| Compound | Case | Theory | Remark | Bond length averaged over the stretching bonds [angstrom] |
|---|---|---|---|---|
| α-cristobalite SiO2(101) with 4.9 single silanols per nm² | band of the C-O stretch of CO bonded to Ru (the lower in wavenumber of 2 such; one mode per cell) at the reacting site after the step O-Ru(C5H5)(CO)2* + H2O → O-Ru(OH)(CO)2* + CpH (earlier: RuCpEt(CO)2 binds at O-H and loses Et as C2H6), 1.6 nm² cell | DFT (PBEsol) | the product may have lower forms | 1.155 |